Computed values

Within r2SCAN+rVV10, SbO(SO4)F in P21/c is found to have a ρ$_{calc}$ of 4.34 g/cm³, a ΔE vs. competing phases of 29 meV per atom and a cohesive energy E$_c$ of 4.13 eV per atom.

A neutral vacant Ga site (Va$_{\mathrm{Ga}}$) in GaGeSe in R$\bar{3}$m, no. 166 (at the Ga-rich extreme) was studied in r2SCAN meta-GGA, where its E$_{form}$ equals 2.65 eV.

Within r2SCAN meta-GGA, Ba$_8$O$_7$(O$_2$) in R$\bar{3}$m, no. 166 is found to have a ρ$_{calc}$ of 5.81 g/cm³ and a cohesive energy E$_c$ of 5.04 eV per atom.

Sc$_4$GeS$_2$ (023) in Cmcm, no. 63 was studied in r2SCAN meta-GGA, where its surface formation energy equals 1.09 J/m².

ordered In$_2$Se$_{1.5}$S$_{1.5}$ in I4$_1$md, no. 109 was studied in r2SCAN+rVV10, where its bulk modulus B equals 54 GPa.

SrRuIn$_4$ in Pmma, no. 51 was studied in r2SCAN meta-GGA, where its formation enthalpy equals -0.35 eV per atom.

Within r2SCAN+rVV10, GeAs$_2$O$_7$ in C2, no. 5 is found to have an energy of the next band above the CBM at the same k-point, relative to the CBM of 3.80 eV, a minimum energy spacing between the highest and second-highest valence bands near the band edge of 0.31 eV, a smallest principal effective mass of holes of 1.62 mₑ, a largest principal effective mass of holes of 14.45 mₑ, an absolute VBM offset between spin channels of 0.00 eV and a splitting between the top two valence bands at the VBM of 0.51 eV.

The (10-6) surface of Cd6ZnSb2Te4 in C2/c was studied in r2SCAN+rVV10, where its IP equals 5.05 eV.